With RPBE, we obtain for TaN (space group P6̄m2) (WC-type structure, in tension along [0001], other stresses relaxed) a true tensile stress (at 1% tensile strain) of 7.12 GPa, a true tensile stress (at 2.5% tensile strain) of 17.2 GPa, a true tensile stress (at 5% tensile strain) of 32.4 GPa, a true tensile stress (at 7.5% tensile strain) of 45.9 GPa, a true tensile stress (at 10% tensile strain) of 57.9 GPa and a true tensile stress (at 12.5% tensile strain) of 68.4 GPa.
Calculations on the gas-phase reaction SiMe3(NHtBu) → SiMe3 + NHtBu with ωB97M-V//PBE0-D3(BJ) (remark: not checked against measurements) yield a bond dissociation enthalpy at 298 K of 433.3 kJ/mol, a Gibbs energy of reaction at 298 K and 1 bar of 376 kJ/mol, a Gibbs energy of reaction at 500 K and 1 bar of 336 kJ/mol and a Gibbs energy of reaction at 700 K and 1 bar of 296 kJ/mol.
With RPBE-D3//r²SCAN+rVV10, we obtain for TiCl₄(ads) on a-Ta₂O₅, OH site density 4.7 /nm² (coverage 0.79 per nm², intact) (remark: not checked against measurements; distant slab atoms move, so it may depend on the cell's size; one small patch, and a learned potential made the glass; the surface is metastable, as it has a lower form) an adsorption energy (negative if bound) of -0.99 eV.
With DFT-r2SCAN, we obtain for the 13 O atoms (those within 4 Å of the defect) at an O vacancy holding one H (charge -1; as H on metal; the missing O was bonded to 2 In and 2 Zn; nearest metals Zn at 1.9 Å, In at 1.9 Å, Zn at 2.3 Å, In at 2.6 Å and Zn at 3.7 Å) in non-crystalline In–Ga–Zn oxide with [In]:[Ga]:[Zn] = 2:1:3 (remark: not checked against measurements; a learned potential made the glass; it may ionize in a larger cell; metals trap two of the electrons, and in HSE06 such forms are almost never as stable as charge +1; without the cell's charged background, about 0.2 eV higher per unit of positive charge) a mean initial-state O 1s binding-energy shift (relative to the same atoms without the defect) of -0.10 eV.
With PBEsol at r²SCAN's lattice, we obtain for a defect pair of a C atom occupying an O lattice site and a Mg atom occupying a Zr lattice site in monoclinic ZrO₂ (space group P2₁/c) (charge +4, at a 3-fold site of O, C1 symmetry) a mean distance from C to 2 O neighbours (for the defect's C) of 1.272 Å.
With r²SCAN + Boltzmann transport with a constant relaxation time, we obtain for HfAg (space group P4/nmm) (r2SCAN structure) (remark: this method missed its lab check on Hall coefficients for a constant mean free path; a component's sign depends on the scattering that is assumed) an ordinary weak-field Hall coefficient at 295 K (negative if electron-like) (field along a) of -0.106 ×10⁻¹⁰ m³/C, an ordinary weak-field Hall coefficient at 295 K (negative if electron-like) (field along c) of 1.22 ×10⁻¹⁰ m³/C and an ordinary weak-field Hall coefficient at 295 K (negative if electron-like) (averaged over directions) of 0.337 ×10⁻¹⁰ m³/C.
Calculations on interstitial N in 4H-SiC (space group P63mc) with DFT-HSE06 yield a distance from the N atom to its nearest neighbour, C (charge +2) of 1.26 Å, a distance from the N atom to its nearest neighbour, C (charge +1) of 1.32 Å, a distance from the N atom to its nearest neighbour, C (charge 0) of 1.38 Å and a distance from the N atom to its nearest neighbour, C (charge -1) of 1.43 Å.
With DFT-r2SCAN, we obtain for a free-standing 0.77 nm thick (100) film of NiSi (space group Pnma) (12 atomic layers, both faces Si-terminated and cut 0.87 Å above the next Ni layer, with 5.4 H atoms/nm² adsorbed in an ordered layer on the top face, 300 K, current along [010]) (remark: not checked against measurements) a ballistic conductance per width of 6.36 G₀/nm, a ballistic conductance per cross-sectional area of 0.642 ×10¹⁵ S/m², a ratio to the bulk's ballistic conductance per area of 1.13, a ratio to the bulk's conductivity (at the same constant relaxation time) of 0.622 and a ratio to the clean film's ballistic conductance (along the same crystal direction) of 0.982.
Calculations on the aqueous cleavage of the Ga-As bond of GaCl2(H2O)-AsH2 (a cluster model of GaAs) by water (3 further explicit waters, in pure water, hydrolysis) with ωB97M-V/C-PCM//B3LYP-D4 (remark: this method missed its lab check; the change with temperature is unreliable; the metal has fewer neighbors than in many solids, so may react far more easily than its film; the metal may hold too few waters; ωB97M-V's barriers on metals are below measured ones) yield a log10 of the Eyring rate per bond in s⁻¹ (80 °C, in pure water) of 1.0 and a log10 of the Eyring rate per bond in s⁻¹ (160 °C, in pure water) of 1.5.
Calculations on CH₃CH(CH₃)NC(CH₃)O_ads on copper (111) with rev-vdW-DF2 (remark: this method missed its lab check) yield a formation energy (against CH4(g), H2O(g), NH3(g) and H2(g)) of 3.75 eV.
Calculations on the reaction O-Hf(OEt)3* → O-HfH(OEt)2* + MeCH=O (β-hydride elimination; following O-H* + Hf(OEt)4 → O-Hf(OEt)3* + EtOH; the grafted Hf is bonded to one O and one OH of the surface) on α-cristobalite SiO₂(101) with 4.9 single Si-OH groups per nm² (1.63 nm² cell) with transition-state theory on rev-vdW-DF2//r²SCAN+rVV10 (remark: not checked against measurements; the products lie above the transition state; the saddle may be that of another motion) yield a log10 of the rate constant of crossing the barrier in s⁻¹ (100 °C) of -11.7, a log10 of the rate constant of crossing the barrier in s⁻¹ (200 °C) of -6.6, a log10 of the rate constant of crossing the barrier in s⁻¹ (300 °C) of -3.2 and a log10 of the rate constant of crossing the barrier in s⁻¹ (400 °C) of -0.8.
Calculations on the initial uptake of HfCl4 after the inhibitor butylphosphonic acid (100 Pa; a layer with a one-molecule gap in each cell wherever it stays) on bare Cu(111) vs. AlN(0001) with θ(NH₂) = 0.75 and θ(NH₃) = 0.25 per top Al atom (precursor at 10 Pa) with transition-state theory on rev-vdW-DF2//r²SCAN+rVV10 (no better than guessing on published processes) (remark: this method missed its lab check on sticking probabilities; first steps on ideal surfaces, not a film's selectivity; this approach missed its lab check on selectivity; uptake on Cu(111) is rough) yield a log10 of the uptake rate on Cu(111) over that on AlN (150 °C) of -13.2, a log10 of the uptake rate on Cu(111) over that on AlN (250 °C) of -10.5 and a log10 of the uptake rate on Cu(111) over that on AlN (350 °C) of -8.7.
Calculations on an interstitial H atom in HfO₂ (space group Pca2₁) (charge 0, spin 1/2, about C1 symmetry, nucleus: Hf with 7 O at 2.08 to 2.25 Å and 1 H at 2.54 Å, 2.54 Å from the atom with the most spin) with PBEsol on HSE06 geometries (remark: this charge is never the stable one; the electron may be partly the host's own) yield a net spin on the atom (in its Voronoi cell) of 0.166 electrons.
Calculations on the band of the O-H stretch of OH bonded to two Al (the lower in wavenumber of 2 such; one mode per cell) at the reacting site before the step O-H* + SiH2Cl2 → O-SiH2Cl* + HCl on hydroxylated α-Al₂O₃(0001) slab bearing 15.3 bridging OH per square nanometer of surface (1.4 nm² cell) with DFT-PBEsol (remark: such values missed their lab check in r2SCAN+rVV10) yield a harmonic wavenumber of 3674 cm-1.
With DFT-r2SCAN, we obtain for a Ga atom (bonded to 4 O; 2.62 Å from the defect) at interstitial H (charge +1; as a hydroxyl; nearest metals Zn at 2.4 Å, Zn at 2.5 Å, In at 2.5 Å, Zn at 2.5 Å and Ga at 2.6 Å) in non-crystalline In–Ga–Zn oxide with [In]:[Ga]:[Zn] = 5:1:6 (remark: such values missed their lab check; a learned potential made the glass) a quadrupole coupling C_Q of ⁷¹Ga of 16.2 MHz and a field-gradient asymmetry η of 0.26.
With optB88-vdW//rev-vdW-DF2, we obtain for the reaction HCHO* → HCO* + H* on Si-terminated C49-TiSi2(021) (axes a < c < b) (remark: the same calculation in rev-vdW-DF2 missed its lab check) an energy of the transition state relative to the gas-phase reactant of -0.78 eV.
With DFT-r2SCAN, we obtain for the symmetric Σ11 coincidence site lattice boundary with boundary plane (113) and tilt axis [11̄0] in face-centred cubic aluminum (remark: not checked against measurements) a work of separation of 1.95 J/m².
Calculations on an In atom (bonded to 6 O; 3.97 Å from the defect) at an O vacancy (charge +2; the missing O was bonded to 2 Ga and 1 Zn; nearest metals Zn at 2.0 Å, Ga at 2.2 Å, Ga at 2.3 Å, Ga at 2.5 Å and Ga at 3.3 Å) in non-crystalline In–Ga–Zn oxide with [In]:[Ga]:[Zn] = 2:1:1 with DFT-r2SCAN (remark: not checked against measurements; a learned potential made the glass; without the cell's charged background, about 0.2 eV higher per unit of positive charge; with the core hole its sign may differ) yield an initial-state In 1s binding-energy shift (relative to its element's mean in the defect-free film) of 0.44 eV and an initial-state In 1s binding-energy shift (relative to the same atom without the defect) of 0.19 eV.
With RPBE//rev-vdW-DF2, we obtain for the elementary step *BCl → *B + *Cl on Ni(111) (remark: not checked against measurements) a reaction energy (each species adsorbed separately) of 0.83 eV.
Calculations on the gas-phase electron-impact dissociative ionization e + MoHF₃ → MoF₃⁺ + H + 2e with r²SCAN-D4//ωB97X-D3(BJ) (remark: not checked against measurements) yield a thermochemical threshold energy at 0 K of 11.84 eV.
With HISS, we obtain for a substitutional Sc atom in diamond cubic Si (space group Fd3̄m) (net spin 1 μB at charge 0 and 0 μB at charge -1) (remark: such values missed their lab check) a relaxation energy (charge 0, from the geometry of charge -1) of 0.26 eV, a Huang Rhys factor (charge 0, from the geometry of charge -1) of 18, an effective phonon energy (charge 0, along the 0/-1 configuration coordinate) of 15 meV, a relaxation energy (charge -1, from the geometry of charge 0) of 0.23 eV, a Huang Rhys factor (charge -1, from the geometry of charge 0) of 14 and an effective phonon energy (charge -1, along the 0/-1 configuration coordinate) of 17 meV.
Calculations on an O vacancy near the interface of SiO₂ on the polar faces of 4H-SiC (3.1 Å into the amorphous SiO2 from interface 1, the Si face, (0001), of 4H-SiC against SiO2, at a site bonded to 2 Si) with DFT-HSE06 (remark: one site in one model; a metastable level; this method missed its lab check) yield a transition level above valence band of 4H-SiC (+2/+1) of 1.15 eV, a transition level below conduction band of 4H-SiC (+2/+1) of 1.98 eV, a transition level above valence band of amorphous SiO2 (+2/+1) of 3.45 eV, a transition level below conduction band of amorphous SiO2 (+2/+1) of 4.02 eV, a transition level above valence band of 4H-SiC (+1/0) of 0.11 eV and a transition level below conduction band of 4H-SiC (+1/0) of 3.03 eV.
With PBEsol ΔSCF on r²SCAN geometries, we obtain for a Ti atom occupying a Si lattice site in sinoite (Si₂N₂O) (charge 0, atom: Si with 1 O at 1.62 Å and 3 N at 1.72 Å, 3.2 Å from the defect) (remark: such values missed their lab check; the frozen core may make Si's shifts 10 to 20% too large) a core-level Si 2p binding-energy shift (relative to the perfect crystal) of -0.29 eV.
With RPBE on rescaled r²SCAN geometries, we obtain for F trapped at a vacancy in Ag (space group Fm-3m) (F next to 12 Ag, including the vacancy's formation, F taken from HF with release of H2) (remark: not checked against measurements) a solution energy (without zero-point energy) of 1.34 eV.
With optB88-vdW//rev-vdW-DF2, we obtain for the elementary step *Al(acac)(CH₃)₂ → *Al(CH₃)₂ + *acac on RhAl(110) (Al/Rh-terminated) (acac: acetylacetonate) (remark: this method puts whole depositions too far uphill) a reaction energy (each species adsorbed separately) of 0.88 eV.
Calculations on gaseous OsO⁻ (quartet, anion of: osmium monoxide) with ωB97X-D3(BJ) yield a Hirshfeld charge on the Os atom of -0.54 e, a Hirshfeld charge on the O atom of -0.46 e, a Hirshfeld spin population on the Os atom of 2.62 and a Hirshfeld spin population on the O atom of 0.39.
Calculations on the reaction MoCl5 → MoCl5* (between the inhibitors) at a full inhibitor layer of aniline (bound by aniline → C6H6N* + ½ H2; 4.5 per nm²) on clean TiN(100) (1.78 nm² cell, gas at 10 Pa) with transition-state theory on rev-vdW-DF2//r²SCAN+rVV10 (remark: not checked against measurements; from a constrained structure, not a true saddle; its electronic state is in doubt; the adsorbed precursor is ionized, so this holds only at about one per cell; the product can fall back, so it assumes a further step that takes 1 s; the top may be a constrained point on the way into the layer; with estimated vibrations) yield a log10 of the net rate per site in s⁻¹, ignoring competing reactions (250 °C) of -7.7, a log10 of the net rate per site in s⁻¹, ignoring competing reactions (400 °C) of -7.6 and a log10 of the net rate per site in s⁻¹, ignoring competing reactions (550 °C) of -9.0.
With r²SCAN+rVV10, we obtain for the etch step (*Ge)GeCl3 + Cl(g) → *Ge• + GeCl4(g) (Cl• breaking the last Ge-Ge back bond; once the site has reacted with 2 Cl2) on Ge(100) 2×1 with both atoms of every dimer bearing one Cl (1.28 nm² cell) (remark: this method missed its lab check on barriers; includes the strain of a crowded layer; semilocal DFT tends to lower or remove radicals' barriers; without the halogen atom's spin-orbit coupling) a transition-state energy (relative to the separated reactants) of -0.02 eV.
With B2GP-PLYP-D3(BJ)//ωB97X-D3(BJ), we obtain for gaseous OsCl4 (name: osmium tetrachloride) (remark: not checked against measurements; a ground state's spin is unsure) a vertical ionization energy of 9.67 eV, an adiabatic ionization energy of 8.73 eV, a vertical electron affinity of 3.58 eV and an adiabatic electron affinity of 4.02 eV.
With r²SCAN+rVV10//rev-vdW-DF2, we obtain for 1,3-cyclohexadiene adsorbed on Rh(111) (1.01 nm² cell, chd: 1,3-cyclohexadiene) (remark: not checked against measurements; at best metastable in rev-vdW-DF2; a forced packing, past saturation; the slab's lower magnetic state isn't used) a mean adsorption energy per adsorbate (negative if bound) (5.0 per nm²) of -0.39 eV.
Calculations on the reaction MoCp2* + O* → Mo(cyclo[CCHCHCHCH])(Cp)* + OH* on Mo(321) with rev-vdW-DF2 (remark: the barrier may be far too high, as the path may not begin at the reactant's lowest pose) yield a C-H distance in the transition state (breaking bond) of 1.51 Å, a H-O distance in the transition state (forming bond) of 1.25 Å, a magnitude of the transition state's imaginary frequency (rigid slab) of 1545 cm-1, a net Bader charge on the adsorbate in the transition state of -2.91 e and a zero-point correction to the forward barrier of -0.23 eV.
With DFT-r2SCAN, we obtain for an O atom (bonded to 1 In, 1 Ga and 2 Zn; to 2 In and 2 Zn without the defect; 2.44 Å from the defect) at an O vacancy holding two H (charge +2; as one H on metal and a hydroxyl; the missing O was bonded to 2 Ga and 1 Zn; nearest metals Ga at 1.9 Å, Ga at 1.9 Å, Zn at 2.6 Å, In at 3.6 Å and Ga at 3.8 Å) in low-density amorphous InGaZnO₄ (5.24 g/cm³) (remark: such values missed their lab check; a learned potential made the glass) a quadrupole coupling C_Q of ¹⁷O of 2.68 MHz and a field-gradient asymmetry η of 0.28.